First-principles data

Formula  Space group  Functional  Result
Fe2BP3O12  P63/m  r2SCAN+U  rms vibrational amplitude of oxygen in the c direction at 298 K 0.105 Å; root mean square atomic displacement (O, ⊥ c, 298 K) 0.090 Å
CsHoZnTe3  Cmcm  r2SCAN+rVV10  √⟨u_a²⟩ of Zn at 298 K 0.129 Å; rms displacement u$_{rms}$ of Zn along [010] at T = 298 K 0.146 Å; rms vibrational amplitude of zinc in the c direction at 298 K 0.117 Å; √⟨u_a²⟩ of Te at 298 K 0.110 Å; rms displacement u$_{rms}$ of Te along [010] at T = 298 K 0.121 Å; rms vibrational amplitude of tellurium in the c direction at 298 K 0.111 Å
Ba2AgF8  Immm  DFT-r2SCAN  √⟨u_a²⟩ of Ag at 298 K 0.107 Å; rms displacement u$_{rms}$ of Ag along [010] at T = 298 K 0.094 Å; rms vibrational amplitude of silver in the c direction at 298 K 0.100 Å; √⟨u_a²⟩ of Ba at 298 K 0.100 Å; rms displacement u$_{rms}$ of Ba along [010] at T = 298 K 0.097 Å; rms vibrational amplitude of barium in the c direction at 298 K 0.109 Å
ZnIrF$_6$  R$\bar{3}$, No. 148  DFT-r2SCAN  rms vibrational amplitude of zinc in the c direction at 298 K 0.101 Å; root mean square atomic displacement (Zn, ⊥ c, 298 K) 0.114 Å; rms vibrational amplitude of iridium in the c direction at 298 K 0.086 Å; root mean square atomic displacement (Ir, ⊥ c, 298 K) 0.098 Å; rms vibrational amplitude of fluorine in the c direction at 298 K 0.127 Å; root mean square atomic displacement (F, ⊥ c, 298 K) 0.128 Å
BaSr11Al4O16F4  P422  DFT-r2SCAN  rms vibrational amplitude of barium in the c direction at 298 K 0.076 Å; root mean square atomic displacement (Ba, ⊥ c, 298 K) 0.081 Å; rms vibrational amplitude of strontium in the c direction at 298 K 0.082 Å; root mean square atomic displacement (Sr, ⊥ c, 298 K) 0.085 Å; rms vibrational amplitude of aluminum in the c direction at 298 K 0.058 Å; root mean square atomic displacement (Al, ⊥ c, 298 K) 0.070 Å
erbium tantalate (ErTaO$_4$)  C2/c, No. 15  DFT-r2SCAN  √⟨u_a²⟩ of Er at 298 K 0.061 Å; rms displacement u$_{rms}$ of Er along [010] at T = 298 K 0.062 Å; rms vibrational amplitude of erbium in the c direction at 298 K 0.063 Å; √⟨u_a²⟩ of Ta at 298 K 0.056 Å; rms displacement u$_{rms}$ of Ta along [010] at T = 298 K 0.061 Å; rms vibrational amplitude of tantalum in the c direction at 298 K 0.052 Å
ZnCoTeO$_6$  P$\bar{3}$1c, No. 163  r2SCAN+U  rms vibrational amplitude of oxygen in the c direction at 298 K 0.077 Å; root mean square atomic displacement (O, ⊥ c, 298 K) 0.072 Å
CaTi4(AsO4)6  R-3  DFT-r2SCAN  rms vibrational amplitude of oxygen in the c direction at 298 K 0.117 Å; root mean square atomic displacement (O, ⊥ c, 298 K) 0.110 Å
BaSrMgP$_2$  Cmc2$_1$, No. 36  r2SCAN+rVV10  √⟨u_a²⟩ of Ba at 298 K 0.101 Å; rms displacement u$_{rms}$ of Ba along [010] at T = 298 K 0.100 Å; rms vibrational amplitude of barium in the c direction at 298 K 0.124 Å; √⟨u_a²⟩ of Sr at 298 K 0.093 Å; rms displacement u$_{rms}$ of Sr along [010] at T = 298 K 0.109 Å; rms vibrational amplitude of strontium in the c direction at 298 K 0.089 Å
HgIn4Te3  P2/c  r2SCAN+rVV10  √⟨u_a²⟩ of Hg at 298 K 0.142 Å; rms displacement u$_{rms}$ of Hg along [010] at T = 298 K 0.150 Å; rms vibrational amplitude of mercury in the c direction at 298 K 0.157 Å; √⟨u_a²⟩ of In at 298 K 0.148 Å; rms displacement u$_{rms}$ of In along [010] at T = 298 K 0.154 Å; rms vibrational amplitude of indium in the c direction at 298 K 0.150 Å
La$_4$Cu$_6$MnS$_{10}$  P$\bar{1}$, No. 2  DFT-r2SCAN  √⟨u_a²⟩ of La at 298 K 0.089 Å; rms displacement u$_{rms}$ of La along [010] at T = 298 K 0.080 Å; rms vibrational amplitude of lanthanum in the c direction at 298 K 0.092 Å; √⟨u_a²⟩ of Cu at 298 K 0.121 Å; rms displacement u$_{rms}$ of Cu along [010] at T = 298 K 0.127 Å; rms vibrational amplitude of copper in the c direction at 298 K 0.127 Å
Ti5TaC6  C2/m  DFT-r2SCAN  √⟨u_a²⟩ of Ti at 298 K 0.051 Å; rms displacement u$_{rms}$ of Ti along [010] at T = 298 K 0.050 Å; rms vibrational amplitude of titanium in the c direction at 298 K 0.050 Å; √⟨u_a²⟩ of Ta at 298 K 0.046 Å; rms displacement u$_{rms}$ of Ta along [010] at T = 298 K 0.046 Å; rms vibrational amplitude of tantalum in the c direction at 298 K 0.046 Å
lithium selenate (Li$_2$SeO$_4$)  R$\bar{3}$, No. 148  DFT-r2SCAN  rms vibrational amplitude of lithium in the c direction at 298 K 0.116 Å; root mean square atomic displacement (Li, ⊥ c, 298 K) 0.127 Å; rms vibrational amplitude of selenium in the c direction at 298 K 0.085 Å; root mean square atomic displacement (Se, ⊥ c, 298 K) 0.096 Å; rms vibrational amplitude of oxygen in the c direction at 298 K 0.111 Å; root mean square atomic displacement (O, ⊥ c, 298 K) 0.125 Å
YRh$_2$Ge$_2$  I4/mmm, No. 139  DFT-r2SCAN  rms vibrational amplitude of yttrium in the c direction at 298 K 0.090 Å; root mean square atomic displacement (Y, ⊥ c, 298 K) 0.081 Å; rms vibrational amplitude of rhodium in the c direction at 298 K 0.081 Å; root mean square atomic displacement (Rh, ⊥ c, 298 K) 0.062 Å; rms vibrational amplitude of germanium in the c direction at 298 K 0.069 Å; root mean square atomic displacement (Ge, ⊥ c, 298 K) 0.072 Å
Y$_6$RuO$_{12}$  R$\bar{3}$, No. 148  DFT-r2SCAN  rms vibrational amplitude of yttrium in the c direction at 298 K 0.068 Å; root mean square atomic displacement (Y, ⊥ c, 298 K) 0.070 Å; rms vibrational amplitude of ruthenium in the c direction at 298 K 0.057 Å; root mean square atomic displacement (Ru, ⊥ c, 298 K) 0.058 Å; rms vibrational amplitude of oxygen in the c direction at 298 K 0.078 Å; root mean square atomic displacement (O, ⊥ c, 298 K) 0.084 Å
Cs$_2$Mn$_3$S$_4$  Ibam, No. 72  r2SCAN+rVV10  √⟨u_a²⟩ of S at 298 K 0.110 Å; rms displacement u$_{rms}$ of S along [010] at T = 298 K 0.111 Å; rms vibrational amplitude of sulfur in the c direction at 298 K 0.113 Å